Calculations on Ir3Pt (R-3m) with r²SCAN yield a mean Bader basin volume (Ir) of 14.3 Å³ and a mean Bader basin volume (Pt) of 14.9 Å³. Calculations on La2Sc2O (P4/mmm) with r²SCAN yield a nearest neighbours (Sc–O) of 2.10 Å, a nearest neighbours (La–O) of 2.68 Å and a nearest neighbours (La–Sc) of 3.41 Å.